First-principles data

Compound; Symmetry; System; Theory; Volume [Å³ per atom]
ZnRh2Ga; Fm-3m; -; MACE-MPA-0 (machine-learned potential); 13.8
In3N2P; P3m1; +3% uniaxial strain along [11-20]; HISS; 18.3
Mg2Pd2Ga; Immm; -; optB88-vdW; 18.1
PbMg5Se6; C2/m; -; SevenNet-l3i5 (machine-learned potential); 22.5